Computed values

## tetragonal Al4GaAs5 [I-4m2, #119]
PBEsol results
ΔEf: -0.41 eV per atom

## triclinic BaSi7P10 [P1, #1], P-site Se (SeP) (site 4 of 10), 5% Se
PBEsol results
calculated largest spacing between adjacent energy levels near the Fermi level: 0.432 eV
calculated energy separation between the highest filled and lowest empty states: 0.000 eV

## orthorhombic PbSn2Nb2TiZr3 [Amm2, #38]
HSE03+SOC results
calculated electronic band gap: 0.00 eV

## trigonal Ag7Pd2 [P-31m, #162], Ag-site Mg (MgAg) (next to 10 Ag and 2 Pd), 1 in 21
SG4 results
remark: doubtful
N(E) within ~0.4 eV of EF: 0.385 states/eV per atom

## Mg2Cd3SSe4 [Imm2], As substituting for Se (next to 1 Cd and 3 Mg), 1 in 12
HSE12 results
remark: doubtful
calculated largest spacing between adjacent energy levels near the Fermi level: 1.362 eV

## monoclinic MoTa7 [P2/m, #10], Ta-site Nb (NbTa) (site 2 of 4), 1 in 28
HSE06 results
N(E) within ~0.4 eV of EF: 0.930 states/eV per atom

## trigonal SnAuAs [P3m1, #156], (11-20) slab, 9.8 Å film
r2SCAN results
workfunction: 4.74 eV

## rhombohedral AlGa3P2Sb2 [R3m, #160], (11-20) slab, 8.2 Å film
r2SCAN results
electron affinity (EA): 3.97 eV

## rhombohedral NiRh4Si2 [R-3m, #166]
PBEsol results
N(E) within ~0.2 eV of EF: 0.753 states/eV per atom
Hill shear modulus: 94.32 GPa
isotropic Young's modulus in the Voigt–Reuss–Hill (VRH) scheme: 250.2 GPa
elastic stiffness coefficient c11: 363.6 GPa
elastic stiffness coefficient c12: 199.3 GPa
elastic stiffness coefficient c13: 165.6 GPa

## fluorite-type Sn2Pt, Pt-site Cu (CuPt), 12.5% Cu
PBEsol results
N(E) within ~0.4 eV of EF: 0.370 states/eV per atom

## tetragonal Mo5Si3 [I4/mcm], Sb substituting for Si (next to 8 Mo and 2 Si), 1 in 18
PBEsol results
substitution energy: 3.18 eV

## trigonal Sn3Ge4C [P3m1, #156], (11-20) slab, 8.1 Å film
HSE06 results
remark: doubtful: it includes the strain energy of another functional's geometry
surface formation energy: 0.64 J/m^2